First-principles data

r2SCAN with HSE06 band edges gives an interstitial Cr atom in α-aluminum fluoride (optimal growth conditions for doping, Cr at 0 eV on a chemical-potential scale where the pure element is 0) (remark: a lower state may be missing; not checked against measurements) a formation energy E_f of the defect with charge +1 for a Fermi level at the top of the valence band of -2.84 eV and a formation energy E_f of the defect with charge 0 for a Fermi level at the top of the valence band of 7.22 eV.

r2SCAN with HSE06 band edges predicts that Cu on Si's site in 4H-SiC in P63mc (on the 2b site with 4 C neighbours at a mean 1.89 Å, in the growth that favours it most, with chemical potentials relative to the elements of 0 eV for Cu and -0.59 eV for Si) (remark: an unsure finite-size correction; not checked against measurements) has a formation energy E_f of the defect with charge -3 for a Fermi level at the top of the valence band of 11.09 eV.

r2SCAN+rVV10 with HSE06 band edges gives a Gd dopant on a W site in 2H-tungsten disulfide in P63/mmc (at the chemical-potential limit giving the lowest formation energy, Δμ(Gd) = -6.14 eV, Δμ(W) = -2.74 eV (elemental references)) (remark: the guest's 4f shell is frozen; not checked against measurements) a formation energy E_f of the defect with charge 0 for a Fermi level at the top of the valence band of 4.32 eV, a formation energy E_f of the defect with charge -2 for a Fermi level at the top of the valence band of 5.42 eV and a formation energy E_f of the defect with charge -3 for a Fermi level at the top of the valence band of 6.93 eV.

r2SCAN with HSE06 band edges + a hydrogenic model with r2SCAN's band mass gives a B dopant on a Sr site in cubic perovskite strontium titanate (at the chemical-potential limit giving the lowest formation energy, Δμ(B) = -0.66 eV, Δμ(Sr) = -3.26 eV (elemental references)) (remark: not checked against measurements) a formation energy E_f of the defect with charge 0 for a Fermi level at the top of the valence band of 1.61 eV.